r2SCAN, without spin-orbit coupling, averaged at 300 K, over all directions gives ZnAg2SiO4 in Pc an average effective mass of holes of 4.82 m_e.
HSE06 with spin-orbit coupling where it matters, over all directions gives Os2Ge3 in P-4c2 a CBM effective mass of 1.62 m_e.